Simulation summary

1. LiTiCoSn [F-43m]: optPBE-vdW hole mass (harmonic mean over directions) 1.390 m_e, shear modulus (Hill average) 66.09 GPa, Young's modulus (Hill average) 167.1 GPa, elastic constant C11 191.4 GPa, elastic constant C12 81.63 GPa